Computed values

Ti2SiC in R3m, rhombohedral by PET-OMat-S (machine-learned potential) => E_f -0.78 eV/atom
Ti2TaMo3 in Cmmm, orthorhombic, +1% uniaxial strain along [100] by LDA => density of states N(E) averaged over approximately E_F ± 0.2 eV 1.344 states/eV per atom, strain-induced change in total energy 0.430 meV atom⁻¹, uniaxial stress σ (positive in tension) 1.043 GPa
AgMn2AlO4 in I-42m, tetragonal by PBEsol (remark: not the ground state) => cell volume per atom 12.7 A^3/atom
Ba3Sr5Sn16 in Pm by HSE06 (remark: doubtful: so small a gap may close between the k-points) => calculated bandgap energy 0.09 eV
Mg5Hg2S6Se in Imm2, orthorhombic by PET-OMat-S (machine-learned potential) => E_f -1.03 eV/atom
Ni5PtCu4Ga2 in C2/m by BEEF-vdW => density of states N(E) averaged over approximately E_F ± 0.4 eV 0.735 states/eV per atom, E_mix (ref. Ni3Cu2Ga and Pt3Cu2Ga, both Cmmm) 17.72 meV atom⁻¹
La3As2 in C2/m, monoclinic by r2SCAN => cell volume per atom 34.1 A^3/atom
MgSc2SnN4 in I-42m, tetragonal by r²SCAN+D3(BJ) => electron effective mass 0.35 m₀
CoB in P63/mmc by HISS (remark: without LO-TO splitting) => highest Γ-point phonon frequency 777 1/cm
Ta2VSi2C5 in P3m1, trigonal by r2SCAN (remark: without LO-TO splitting) => highest Γ-point phonon frequency 799 1/cm
Fe2Rh in Fd-3m by HSE06 (remark: doubtful; without LO-TO splitting) => highest Γ-point phonon frequency 452 1/cm
rhombohedral indium zinc sulfide, +1.5% biaxial strain in the (0001) plane, other dimensions held by PET-OMAD-S+D3(BJ) (machine-learned potential) (remark: without LO-TO splitting) => highest Γ-point phonon frequency 360 1/cm
SrCaZn2Cl8 in I-4, tetragonal, +5.4% shear strain between [001] and [110] by HSE06 => calculated minimum direct band gap 5.936 eV
Al2C3N6 in R-3c by M05-2X => calculated minimum direct band gap 7.078 eV
Zr4GaSnN2 in P-6m2, hexagonal by PBEsol => stiffness matrix element C33 257.6 GPa, stiffness matrix element C44 103.9 GPa, Hill-averaged Poisson ratio 0.262, longitudinal sound velocity v_l (polycrystalline) 6.073 km/s, speed of sound (shear waves, polycrystal) 3.446 km/s, Θ_D (elastic) 450.0 K
VIr2Ni2 in C2/m, monoclinic by PBEsol => G_Hill 129.4 GPa, VRH-averaged elastic modulus E 338.8 GPa, Hill-averaged Poisson ratio 0.309, longitudinal sound velocity v_l (polycrystalline) 5.608 km/s, speed of sound (shear waves, polycrystal) 2.950 km/s, Θ_D (elastic) 425.0 K
NbIr in P4/mmm by SCAN => density of states N(E) averaged over approximately E_F ± 0.2 eV 0.767 states/eV per atom, average Fermi velocity 6.369 10⁵ m/s
La3BiAs2 in Immm, orthorhombic by r2SCAN => min. optical phonon freq. at Γ (imag. as negative) 65.36 1/cm
Ba2MgCd3Ge4 in C222 by r²SCAN+SOC => cell volume per atom 24.9 A^3/atom
Mo5Pt in Cmmm by PBEsol => min. optical phonon freq. at Γ (imag. as negative) 60.90 1/cm
CaGa2Si2 in P-3m1 by PET-OMat-S (machine-learned potential) => cell volume per atom 21.4 A^3/atom
CsAcSSe in R3m, rhombohedral by PBEsol => electron effective mass 0.56 m₀
AlBiS2 in C2/c, monoclinic by HSE06 => density of states N(E) averaged over approximately E_F ± 0.4 eV 0.100 states/eV per atom
Nb2Pd2LiAg in Amm2, on the lattice of Zr2Pd2LiAg by MACE-MPA-0 (machine-learned potential) => min. optical phonon freq. at Γ (imag. as negative) -69.33 1/cm